DFT results

## amorphous Ta3N5 with one added Rh atom, charge state +2, averaged over the lowest-energy site in each cell
r2SCAN results
remark: this method missed its lab check; a learned potential made the glass
distance from Rh to its nearest neighbor: 2.04 Å